With r2SCAN meta-GGA, we obtain for the 193Ir Mössbauer spectrum of Ti$_4$IrAg (P4/mmm) an Ir isomer shift relative to Ir metal of 1.46 mm/s.
Calculations on the 193Ir Mössbauer spectrum of AgIr$_2$S$_4$ (Fd$\bar{3}$m) with r2SCAN meta-GGA yield an Ir isomer shift relative to Ir metal of -0.33 mm/s.